When a 2D sheet of ordered Hf<sub>0.5</sub>Ti<sub>0.5</sub>Te<sub>1.5</sub>Se<sub>0.5</sub> is calculated with DFT-LDA (remark: doubtful: it includes the strain energy of another functional's geometry), the mixing energy relative to isostructural HfTiSe<sub>4</sub> and HfTiTe<sub>4</sub> sheets is 1.747 meV/atom.